Calculated properties

amorphous SiO2 functionalized with 4.1 Si-CH3 groups per square nanometer, bis(ethylbenzene)molybdenum adsorbed, supercell area of 1.45 nm² by r2SCAN+rVV10 (remark: one patch of a glass that a learned potential made; the slab may have a lower form) => shortest H(molecule)–H(surface) distance 2.17 Å, q_Bader of the adsorbed molecule 0.02 e